Crystal & Space group & Case & Functional & Substitutional energy [eV] \\
\hline
La$_2$Zn$_{17}$ & R$\bar{3}$m & Hf$_{La}$ defect, 1 in 4 & DFT-r2SCAN & 1.9 \\